Compound  Case  Functional  Remark  Result
amorphous oxide with a metal composition of In:Ga:Zn = 2:1:1  In atom (bonded to 4 O; 3.95 Å from the defect) at an O vacancy holding two H (charge 0; as two H on metals; the missing O was bonded to 3 In; nearest metals In at 1.9 Å, In at 2.1 Å, In at 2.3 Å, In at 3.1 Å and Ga at 3.4 Å)  HSE06 on r2SCAN geometries  such values missed their lab check, which had only other elements; a learned potential made the glass  indium-115 quadrupolar coupling C_Q 138 MHz
amorphous In-Ga-Zn oxide (In:Ga:Zn = 4:1:1)  In atom (bonded to 5 O; 3.82 Å from the defect) at an O vacancy holding one H (charge -1; as H on metal; the missing O was bonded to 3 In; nearest metals In at 2.0 Å, In at 2.1 Å, In at 2.3 Å, In at 3.1 Å and In at 3.3 Å)  LAK on r2SCAN geometries  such values missed their lab check, which had only other elements; a learned potential made the glass; metals trap two of the electrons, and in HSE06 such forms are almost never as stable as charge +1; includes a lasting rearrangement of the glass  indium-115 quadrupolar coupling C_Q 335 MHz
amorphous In-Zn mixed oxide with a molar In-to-Zn ratio of 2:1  In atom (bonded to 5 O; 3.04 Å from the defect) at interstitial H (charge -1; as a hydroxyl; nearest metals Zn at 2.3 Å, Zn at 2.4 Å, Zn at 2.7 Å, In at 2.7 Å and In at 3.0 Å)  LAK on r2SCAN geometries  such values missed their lab check, which had only other elements; a learned potential made the glass; it may ionize in a larger cell; metals trap two of the electrons, and in HSE06 such forms are almost never as stable as charge +1  indium-115 quadrupolar coupling C_Q -191 MHz
amorphous In-Ga mixed oxide with a molar In-to-Ga ratio of 1:1  In atom (bonded to 5 O at 2.05 to 2.28 Å), quenched structure 8, no defects  r2SCAN with semicore states  such values missed their lab check, which had only other elements; a learned potential made the glass  indium-115 quadrupolar coupling C_Q 351 MHz
amorphous In-Ga mixed oxide with a molar In-to-Ga ratio of 2:1  In atom (bonded to 6 O; 3.67 Å from the defect) (the higher in coupling of 2 such) at an O vacancy (charge 0; the missing O was bonded to 2 In and 1 Ga; nearest metals In at 1.6 Å, Ga at 1.7 Å, In at 2.6 Å, In at 3.3 Å and In at 3.6 Å)  r2SCAN  such values missed their lab check, which had only other elements; a learned potential made the glass  indium-115 quadrupolar coupling C_Q 423 MHz; asymmetry parameter η of the electric field gradient tensor 0.66
amorphous oxide with a metal composition of In:Ga:Zn = 10:1:1  In atom (bonded to 6 O; 3.41 Å from the defect) at interstitial H (charge -1; as H on metal; nearest metals Zn at 1.8 Å, In at 1.9 Å, In at 2.9 Å, In at 3.3 Å and In at 3.4 Å)  LAK on r2SCAN geometries  such values missed their lab check, which had only other elements; a learned potential made the glass; the structure isn't a minimum in HSE06; usually not the lowest form at this charge  indium-115 quadrupolar coupling C_Q -197 MHz
amorphous In-Ga-Zn oxide (In:Ga:Zn = 3:2:1)  In atom (bonded to 6 O; 3.54 Å from the defect) at an O vacancy holding one H (charge +1; as H on metal; the missing O was bonded to 2 In and 2 Ga; nearest metals Ga at 1.8 Å, Ga at 2.1 Å, In at 2.5 Å, In at 2.6 Å and In at 3.6 Å)  LAK on r2SCAN geometries  such values missed their lab check, which had only other elements; a learned potential made the glass  indium-115 quadrupolar coupling C_Q 160 MHz
amorphous oxide with a metal composition of In:Ga:Zn = 2:1:2  In atom (with a share of the trapped electrons; neighbours O at 2.07, 2.12, 2.27 and 2.43 Å; nearest metal Zn at 2.56 Å; 2.67 Å from the defect) at interstitial H (charge -1; as a hydroxyl; nearest metals Zn at 2.4 Å, Zn at 2.5 Å, In at 2.7 Å, In at 2.9 Å and In at 3.0 Å)  HSE06 on r2SCAN geometries  such values missed their lab check, which had only other elements; a learned potential made the glass; it may ionize in a larger cell; metals trap two of the electrons, and in HSE06 such forms are almost never as stable as charge +1; includes a lasting rearrangement of the glass; the sign means little, as η is near 1  indium-115 quadrupolar coupling C_Q -332 MHz; asymmetry parameter η of the electric field gradient tensor 0.91
amorphous oxide with a metal composition of In:Ga:Zn = 5:1:6  In atom (with a share of the trapped electrons; neighbours O at 2.17, 2.19, 2.20, 2.27 and 2.38 Å; nearest metal Zn at 2.71 Å; 2.01 Å from the defect) at an O vacancy holding one H (charge -1; as H on metal; the missing O was bonded to 1 In, 1 Ga and 2 Zn; nearest metals Ga at 1.5 Å, Zn at 1.9 Å, In at 2.0 Å, Zn at 2.7 Å and Zn at 2.8 Å)  LAK on r2SCAN geometries  such values missed their lab check, which had only other elements; a learned potential made the glass; it may ionize in a larger cell; metals trap two of the electrons, and in HSE06 such forms are almost never as stable as charge +1  indium-115 quadrupolar coupling C_Q -207 MHz; asymmetry parameter η of the electric field gradient tensor 0.64
amorphous oxide with a metal composition of In:Ga:Zn = 2:3:1  In atom (bonded to 5 O; 3.42 Å from the defect) at an O vacancy holding two H (charge +2; as one H on metal and a hydroxyl; the missing O was bonded to 1 In and 2 Ga; nearest metals Ga at 1.9 Å, In at 2.1 Å, Ga at 2.5 Å, In at 3.1 Å and Ga at 3.5 Å)  r2SCAN  such values missed their lab check, which had only other elements; a learned potential made the glass  indium-115 quadrupolar coupling C_Q 176 MHz; asymmetry parameter η of the electric field gradient tensor 0.65
amorphous In2O3 (a-In2O3)  In atom (bonded to 5 O; 2.95 Å from the defect) at an O vacancy holding one H (charge +1; as H on metal; the missing O was bonded to 4 In; nearest metals In at 2.0 Å, In at 2.1 Å, In at 2.2 Å, In at 2.9 Å and In at 3.5 Å)  r2SCAN  such values missed their lab check, which had only other elements; a learned potential made the glass  indium-115 quadrupolar coupling C_Q -362 MHz; asymmetry parameter η of the electric field gradient tensor 0.41
amorphous In-Ga-Zn oxide (In:Ga:Zn = 3:1:1)  In atom (neighbours O at 2.11, 2.14, 2.16, 2.21, 2.28 and 2.44 Å; nearest metal Ga at 3.15 Å; 3.12 Å from the defect) at interstitial H (charge +1; as a hydroxyl; nearest metals Zn at 2.2 Å, In at 2.4 Å, In at 2.6 Å, Ga at 2.6 Å and In at 2.9 Å)  HSE06 on r2SCAN geometries  such values missed their lab check, which had only other elements; a learned potential made the glass  indium-115 quadrupolar coupling C_Q -230 MHz; asymmetry parameter η of the electric field gradient tensor 0.57